First-principles data

compound; case; method; remark; initial-state chemical shift of the In 1s binding energy from its mean in the defect-free film [eV]; defect-induced initial-state shift in the In 1s binding energy of the same atom [eV]
amorphous In-Ga mixed oxide with a molar In-to-Ga ratio of 1:1; "In atom (bonded to 6 O; 3.02 Å from the defect) at an O vacancy holding one H (charge -1; as H on metal; the missing O was bonded to 3 In and 1 Ga; nearest metals Ga at 1.5 Å, In at 2.4 Å, In at 2.4 Å, In at 2.5 Å and Ga at 3.6 Å)"; DFT (r2SCAN); "not checked against measurements; a learned potential made the glass; it may ionize in a larger cell; metals trap two of the electrons, and in HSE06 such forms are almost never as stable as charge +1; without the cell's charged background, about 0.2 eV higher per unit of positive charge; with the core hole its sign may differ"; -0.12; 0.06
amorphous In-Zn mixed oxide with a molar In-to-Zn ratio of 5:1; "In atom (neighbours O at 2.14, 2.19, 2.23, 2.27 and 2.50 Å; H at 1.79 Å; nearest metal In at 3.30 Å; 1.79 Å from the defect) at interstitial H (charge -1; as H on metal; nearest metals In at 1.8 Å, In at 2.2 Å, In at 2.8 Å, In at 3.0 Å and In at 3.3 Å)"; DFT (r2SCAN); "not checked against measurements; a learned potential made the glass; the structure isn't a minimum in HSE06; usually not the lowest form at this charge; without the cell's charged background, about 0.2 eV higher per unit of positive charge; with the core hole its sign may differ"; 0.14; -0.25
amorphous In-Ga oxide (In:Ga = 3:1); "In atom (bonded to 5 O; to 6 O without the defect; 2.62 Å from the defect) at interstitial H (charge +1; as a hydroxyl; nearest metals In at 2.6 Å, In at 2.6 Å, In at 2.6 Å, In at 2.8 Å and In at 3.2 Å)"; DFT (r2SCAN); "not checked against measurements; a learned potential made the glass; includes a lasting rearrangement of the glass; without the cell's charged background, about 0.2 eV higher per unit of positive charge; with the core hole its sign may differ"; 0.21; 0.29
amorphous indium gallium zinc oxide with an atomic ratio of In:Ga:Zn = 3:2:1; "In atom (bonded to 5 O; to 6 O without the defect; 2.83 Å from the defect) at interstitial H (charge -1; as a hydroxyl; nearest metals In at 2.5 Å, In at 2.6 Å, Ga at 2.6 Å, In at 2.6 Å and In at 2.8 Å)"; DFT (r2SCAN); "not checked against measurements; a learned potential made the glass; it may ionize in a larger cell; metals trap two of the electrons, and in HSE06 such forms are almost never as stable as charge +1; without the cell's charged background, about 0.2 eV higher per unit of positive charge; with the core hole its sign may differ"; 0.36; 0.52
amorphous In-Ga-Zn oxide (In:Ga:Zn = 3:1:1); "In atom (bonded to 6 O; 3.97 Å from the defect) at interstitial H (charge -1; as H on metal; nearest metals Ga at 1.8 Å, In at 1.9 Å, Zn at 3.0 Å, In at 3.4 Å and In at 3.4 Å)"; DFT (r2SCAN); "not checked against measurements; a learned potential made the glass; usually not the lowest form at this charge; without the cell's charged background, about 0.2 eV higher per unit of positive charge; with the core hole its sign may differ"; -0.34; -0.24
amorphous indium gallium zinc oxide with an atomic ratio of In:Ga:Zn = 2:1:3; "In atom (bonded to 5 O; to 6 O without the defect; 2.34 Å from the defect) at an O vacancy (charge 0; the missing O was bonded to 3 In and 1 Zn; nearest metals Zn at 1.9 Å, In at 1.9 Å, In at 2.1 Å, In at 2.3 Å and Ga at 3.3 Å)"; DFT (r2SCAN); "not checked against measurements; a learned potential made the glass; with the core hole its sign may differ"; 0.54; 0.33
amorphous indium gallium zinc oxide with an atomic ratio of In:Ga:Zn = 1:4:1; "In atom (bonded to 6 O; 2.92 Å from the defect) at an O vacancy with one H 2.6 Å away (charge -1; as H on metal; the missing O was bonded to 1 In and 2 Ga; the metals nearest to the vacant site are Ga at 1.4 Å, In at 1.9 Å, Ga at 2.1 Å, Zn at 3.1 Å and Ga at 3.4 Å)"; DFT (r2SCAN); "not checked against measurements; a learned potential made the glass; metals trap two of the electrons, and in HSE06 such forms are almost never as stable as charge +1; without the cell's charged background, about 0.2 eV higher per unit of positive charge; with the core hole its sign may differ"; 0.04; 0.15
amorphous In-Zn mixed oxide with a molar In-to-Zn ratio of 1:1; "In atom (bonded to 5 O; to 4 O without the defect; 2.53 Å from the defect) at an O vacancy holding two H (charge +2; as one H on metal and a hydroxyl; the missing O was bonded to 3 In; nearest metals In at 1.9 Å, In at 2.3 Å, In at 2.7 Å, Zn at 3.3 Å and Zn at 3.4 Å)"; DFT (r2SCAN); "not checked against measurements; a learned potential made the glass; includes a lasting rearrangement of the glass; without the cell's charged background, about 0.2 eV higher per unit of positive charge; with the core hole its sign may differ"; 0.47; -0.01
amorphous indium gallium zinc oxide with an atomic ratio of In:Ga:Zn = 4:1:1; "In atom (bonded to 5 O; 3.12 Å from the defect) at interstitial H (charge +1; as a hydroxyl; nearest metals Zn at 2.4 Å, Ga at 2.5 Å, In at 2.6 Å, In at 2.8 Å and In at 2.9 Å)"; DFT (r2SCAN); "not checked against measurements; a learned potential made the glass; without the cell's charged background, about 0.2 eV higher per unit of positive charge; with the core hole its sign may differ"; 0.22; 0.06
amorphous In-Ga mixed oxide with a molar In-to-Ga ratio of 1:2; "In atom (bonded to 5 O; 2.81 Å from the defect) at interstitial H (charge -1; as a hydroxyl; nearest metals Ga at 2.5 Å, Ga at 2.5 Å, Ga at 2.5 Å, Ga at 2.6 Å and In at 2.8 Å)"; DFT (r2SCAN); "not checked against measurements; a learned potential made the glass; metals trap two of the electrons, and in HSE06 such forms are almost never as stable as charge +1; includes a lasting rearrangement of the glass; without the cell's charged background, about 0.2 eV higher per unit of positive charge; with the core hole its sign may differ"; 0.21; 0.15
amorphous indium gallium zinc oxide with an atomic ratio of In:Ga:Zn = 2:1:2; "In atom (bonded to 5 O; 3.96 Å from the defect) at an O vacancy (charge 0; the missing O was bonded to 2 In and 2 Ga; nearest metals In at 1.9 Å, Ga at 2.1 Å, Ga at 2.2 Å, In at 2.4 Å and Zn at 2.9 Å)"; DFT (r2SCAN); "not checked against measurements; a learned potential made the glass; it may ionize in a larger cell; with the core hole its sign may differ"; 0.03; 0.00
amorphous indium gallium zinc oxide with an atomic ratio of In:Ga:Zn = 2:3:1; "In atom (bonded to 5 O; 3.11 Å from the defect) at interstitial H (charge +1; as a hydroxyl; nearest metals Ga at 2.3 Å, Ga at 2.6 Å, In at 2.6 Å, In at 3.0 Å and Ga at 3.0 Å)"; DFT (r2SCAN); "not checked against measurements; a learned potential made the glass; without the cell's charged background, about 0.2 eV higher per unit of positive charge; with the core hole its sign may differ"; 0.45; 0.06
amorphous In-Ga mixed oxide with a molar In-to-Ga ratio of 2:1; "In atom (bonded to 6 O; 3.08 Å from the defect) at an O vacancy with one H 4.4 Å away (charge +1; as H on metal; the missing O was bonded to 1 In and 2 Ga; the metals nearest to the vacant site are Ga at 2.1 Å, Ga at 2.5 Å, In at 2.7 Å, In at 3.1 Å and Ga at 3.2 Å)"; DFT (r2SCAN); "not checked against measurements; a learned potential made the glass; without the cell's charged background, about 0.2 eV higher per unit of positive charge; with the core hole its sign may differ"; 0.18; 0.05
amorphous In-Ga-Zn oxide (In:Ga:Zn = 1:3:2); "In atom (bonded to 6 O; 3.98 Å from the defect) at an O vacancy (charge +2; the missing O was bonded to 1 In and 2 Ga; nearest metals In at 2.2 Å, Ga at 2.4 Å, Ga at 2.8 Å, Ga at 2.9 Å and Zn at 3.0 Å)"; DFT (r2SCAN); "not checked against measurements; a learned potential made the glass; without the cell's charged background, about 0.2 eV higher per unit of positive charge; with the core hole its sign may differ"; 0.41; 0.17
amorphous In-Zn oxide (In:Zn = 1:2); "In atom (with a share of the trapped electrons; neighbours O at 2.11, 2.25 and 2.30 Å; nearest metal Zn at 2.88 Å; 2.44 Å from the defect) at interstitial H (charge -1; as a hydroxyl; nearest metals Zn at 2.3 Å, In at 2.4 Å, Zn at 2.5 Å, Zn at 2.6 Å and In at 3.1 Å)"; DFT (r2SCAN); "not checked against measurements; a learned potential made the glass; it may ionize in a larger cell; metals trap two of the electrons, and in HSE06 such forms are almost never as stable as charge +1; includes a lasting rearrangement of the glass; without the cell's charged background, about 0.2 eV higher per unit of positive charge; with the core hole its sign may differ"; 0.37; 0.21
amorphous In-Zn mixed oxide with a molar In-to-Zn ratio of 1:5; "In atom (bonded to 4 O; 3.69 Å from the defect) at an O vacancy holding one H (charge +1; as H on metal; the missing O was bonded to 2 In and 2 Zn; nearest metals Zn at 1.9 Å, In at 2.2 Å, In at 2.4 Å, Zn at 2.7 Å and Zn at 3.6 Å)"; DFT (r2SCAN); "not checked against measurements; a learned potential made the glass; without the cell's charged background, about 0.2 eV higher per unit of positive charge; with the core hole its sign may differ"; 0.53; 0.03
amorphous In-Zn mixed oxide with a molar In-to-Zn ratio of 2:1; "In atom (bonded to 6 O; 2.74 Å from the defect) at interstitial H (charge +1; as a hydroxyl; nearest metals Zn at 2.4 Å, Zn at 2.6 Å, In at 2.7 Å, In at 2.9 Å and In at 2.9 Å)"; DFT (r2SCAN); "not checked against measurements; a learned potential made the glass; without the cell's charged background, about 0.2 eV higher per unit of positive charge; with the core hole its sign may differ"; -0.14; 0.26
amorphous In-Ga-Zn oxide (In:Ga:Zn = 10:1:1); "In atom (neighbours O at 2.09, 2.11, 2.19, 2.25, 2.26 and 2.37 Å; nearest metal Zn at 3.05 Å; 3.0 Å from the defect) at interstitial H (charge +1; as a hydroxyl; nearest metals Zn at 2.5 Å, In at 2.8 Å, In at 2.9 Å, In at 2.9 Å and In at 3.0 Å)"; DFT (r2SCAN); "not checked against measurements; a learned potential made the glass; without the cell's charged background, about 0.2 eV higher per unit of positive charge; with the core hole its sign may differ"; -0.10; 0.33
amorphous In-Ga-Zn oxide (In:Ga:Zn = 3:1:2); "In atom (bonded to 5 O; 3.73 Å from the defect) at an O vacancy (charge +2; the missing O was bonded to 2 In and 1 Zn; nearest metals Zn at 2.2 Å, In at 2.6 Å, In at 2.6 Å, Zn at 2.9 Å and In at 3.1 Å)"; DFT (r2SCAN); "not checked against measurements; a learned potential made the glass; without the cell's charged background, about 0.2 eV higher per unit of positive charge; with the core hole its sign may differ"; 0.27; 0.10
amorphous In-Zn oxide (In:Zn = 1:3); "In atom (bonded to 5 O; 3.65 Å from the defect) at an O vacancy holding one H (charge +1; as H on metal; the missing O was bonded to 4 Zn; nearest metals Zn at 1.9 Å, Zn at 2.0 Å, Zn at 2.1 Å, Zn at 2.7 Å and Zn at 3.4 Å)"; DFT (r2SCAN); "not checked against measurements; a learned potential made the glass; without the cell's charged background, about 0.2 eV higher per unit of positive charge; with the core hole its sign may differ"; 0.26; 0.06